First-principles data

Compound, Space group, System, Functional, Remark, Surface energy [J/m2]
BaSr7Ga4Nb4O24, P-4, (111) surface, r2SCAN meta-GGA, -, 1.3
Zr2O(031), "Pnnm, No. 58", -, r2SCAN meta-GGA, -, 1.9
Li3NiIr5Zn(101), "Cm, No. 8", non-spin-polarized, r2SCAN meta-GGA, -, 1.9
Fe7Ga5Al19(10-11), "R-3, No. 148", non-spin-polarized, r2SCAN meta-GGA, -, 1.5
CoTiN2, I-42d, (102) surface, r2SCAN meta-GGA, -, 1.8
Be2(NH3)B2N2F4(0001), "R3, No. 146", -, r²SCAN+rVV10, may be polar, 0.2
LiTi2CO2(01-12), "P-3m1, No. 164", -, r2SCAN meta-GGA, -, 1.2
Hf3W2Si3B(21-30), "P6_3/mcm, No. 193", -, r2SCAN meta-GGA, -, 2.2